Computed values

With r2SCAN, we obtain for hexagonal niobium diboride (-0.5% uniaxial strain along [0001]) an in-plane ρ_0 × λ (⊥ c) of 6.155 10⁻¹⁶ Ω m², a product of resistivity and electron mean free path along the c direction of 5.872 10⁻¹⁶ Ω m², an E_strained − E_unstrained of 0.271 meV per atom and a σ (uniaxial, tension positive) of -1.681 GPa. With PET-MAD-S 1.6 (machine-learned potential), we obtain for fluorite-type lanthanum dihydride [No. 225] (-1.5% biaxial strain in the (001) plane, other dimensions held) an E_strained − E_unstrained of 2.687 meV per atom and an average in-plane stress (tensile positive) of -1.906 GPa. Calculations on BPSe4 [No. 82] with PBEsol yield an average volume per atom of 22.3 Å3/atom. Calculations on MgO [Fm-3m] (+1.6% uniaxial strain along [001], other dimensions held) with rev-vdW-DF2 yield a calculated electronic band gap of 4.42 eV. When unstrained MgO (rock salt, Fm-3m) is measured, the band gap is 7.7 eV.